Simulation summary

GGA-PBEsol gives a neutral C vacancy (Vac_C) (next to 5 Ta and 1 Ti) in C₅Ta₃TiV (#107) (50-atom supercell, elemental reference states) a formation energy of 0.51 eV.
r²SCAN predicts that a neutral Si vacancy (Vac_Si) (next to 4 Si, 2 Ta, 1 Ti and 1 V) in Si₈Ta₂TiV (#5) (36-atom supercell, elemental reference states) has a formation energy of 0.10 eV.
GGA-PBEsol predicts that a neutral Hf vacancy (V_Hf) in ordered Hf₀.₅Ti₀.₅Si₂ (#22) (36-atom supercell, elemental reference states) has a formation energy of 3.91 eV.
r²SCAN predicts that a neutral Hf-on-Y antisite in Y2HfIr3 (P4/mmm) (24-atom cell, from the pure elements) has a formation energy of 0.10 eV.